Simulation summary

* (10-11) Co4Pd surface (R-3m), d_slab = 4.4 Å: DFT (PBEsol) net magnetic moment 1.53 μB per atom
* (010) calcium zirconate surface (Cmcm), d_slab = 20.7 Å: DFT (r2SCAN) ionization potential 3.15 eV
* YAlGe (I4/mmm), neutral germanium on the aluminum site, supercell size: 30 atoms: DFT (r2SCAN) mean outward shift of the defect site's first shell of neighbours 0.010 Å, largest shift of a host atom 0.090 Å
* ZrCuGe (I4/mmm): HISS density of states within about 0.4 eV of the Fermi level 0.234 states/eV per atom, shear modulus (Hill average) 93.15 GPa, Young's modulus (Hill average) 228.7 GPa, elastic constant C11 245.8 GPa, elastic constant C12 114.1 GPa, elastic constant C13 65.90 GPa
* AuBiTe, (001) slab, thickness t ≈ 10 Å (ordered-cell indices), Sb substitution at the outermost Bi sites: hybrid DFT (HSE06) work function 4.53 eV
* Al3Ga2N3As2 (C2): hybrid DFT (HSE06) computed band gap 1.99 eV
* SnGeSi8 (P1), neutral Si interstitial, 30-atom cell, from the pure elements: DFT (PBEsol) formation energy 3.06 eV
* Ba2MgSeO6 (Fm-3m), neutral vacancy on the oxygen sublattice, 40-atom supercell, referenced to the pure elements: DFT (PBEsol) formation energy 2.29 eV
* (11-20) Sc4InC2S surface (P-6m2), d_slab = 8.4 Å: DFT-LDA work function 3.57 eV
* Hf2InN (P63/mmc), niobium substitutional on hafnium, 1/16 substitution: PET-OMAD-S (machine-learned potential) substitution energy 0.85 eV
* (101) Ti4Ru5Al surface (P4/mmm), d_slab = 11.9 Å: r2SCAN+SOC work function 3.55 eV
* (110) LaYNiCu surface (F-43m), d_slab = 9.8 Å: DFT (r2SCAN) mean distance to the nearest neighbour 2.711 Å, distance between the film's outermost nuclei 8.107 Å, shortest distance between two atoms 2.603 Å
* EuMgAl3 (F222): vdW-DF-cx+U+SOC computed band gap 0.00 eV
* Y7Pt2Se2 (Imm2), neutral vacancy on the yttrium sublattice (next to 2 Pt and 2 Se), 33-atom supercell, referenced to the pure elements: DFT (PBEsol) formation energy 2.66 eV
* AlB2, (10-11) film, about 10 Å thick, with In for the outermost Al: hybrid DFT (HSE06) computed band gap 0.00 eV
* FePd9Sn2 (P4/mmm), neutral Pd-on-Sn antisite, 24-atom cell: DFT-LDA density of states within about 0.4 eV of the Fermi level 0.891 states/eV per atom, spin polarisation near the Fermi level -14.69 %, net spin moment of the cell 8.417 μB, largest spin moment on one atom 3.209 μB
* MgS2O7 (P-1): hybrid DFT (HSE06) computed widest gap near the Fermi level 7.940 eV, computed gap between filled and empty levels 7.940 eV
* HfZr2Zn3 (P4/mmm), neutral zirconium on the hafnium site, supercell size: 24 atoms: DFT (r2SCAN) density of states within about 0.4 eV of the Fermi level 0.413 states/eV per atom
* (100) HfVGe surface (P4/nmm), d_slab = 3.7 Å: vdW-DF3-opt1 computed band gap 0.00 eV
* Ba2AuSb (Fm-3m): GW (G₀W₀@PBEsol) computed band gap 0.99 eV
* CuAu-type NbIr, tantalum substitutional on niobium, 1/16 substitution: r2SCAN+SOC density of states within about 0.4 eV of the Fermi level 0.808 states/eV per atom
* alpha-magnesium sesquicarbide, rhenium substitutional on magnesium, x_Re = 4.17%: DFT (r2SCAN) computed widest gap near the Fermi level 0.473 eV, computed gap between filled and empty levels 0.473 eV
* TaNb2Si2 (P4/mbm): MS-B86bl density of states within about 0.2 eV of the Fermi level 0.589 states/eV per atom
* CsLiI2 (P4/nmm), neutral I vacancy (6-fold site), 64-atom cell: hybrid DFT (HSE06) computed widest gap near the Fermi level 3.150 eV, computed gap between filled and empty levels 0.834 eV, net spin moment of the cell 1 μB, largest spin moment on one atom 0.021 μB
* Li2TeI6 (R-3), two-dimensional structure, 2-layer slab: r2SCAN+D3(BJ) ionization potential 6.63 eV
* Sc4SbTe3 (Cmmm), neutral vacancy on the antimony sublattice, supercell size: 32 atoms: DFT (r2SCAN) mean outward shift of the defect site's first shell of neighbours -0.423 Å, largest shift of a host atom 1.268 Å
* Ba2Sr2Ge2AsSe7 (P1), far pair: DFT (r2SCAN) (remark: doubtful: the reference from which the result counts may be unsound) interaction energy of the pair (negative for attraction) -0.293 eV
* (010) SrCa4O5 surface (C2/m), d_slab = 3.4 Å: hybrid DFT (HSE06) mean distance to the nearest neighbour 2.156 Å, distance between the film's outermost nuclei 2.106 Å, shortest distance between two atoms 2.139 Å
* (010) CuPdBiSe3 surface (P212121), d_slab = 4.0 Å: HISS electron affinity 4.93 eV
* (11-20) SrNiCu2 surface (R3m), d_slab = 8.2 Å: DFT (PBEsol) work function 3.50 eV
* Hf3VC4 (Pm-3m), neutral vacancy on the vanadium sublattice, 32-atom supercell, referenced to the pure elements: DFT (r2SCAN) formation energy 5.16 eV
* GaAlPSb (P3m1), neutral Al vacancy (next to 1 P and 3 Sb), 48-atom cell, from the pure elements: DFT (r2SCAN) (remark: doubtful) formation energy 2.36 eV